La3Si4 (#63) by DFT-r2SCAN => interband ε2 (0.5 eV) 29, interband ε2 (0.75 eV) 29, interband ε2 (1 eV) 30, interband ε2 (1.25 eV) 30, interband ε2 (1.5 eV) 29, interband ε2 (2 eV) 23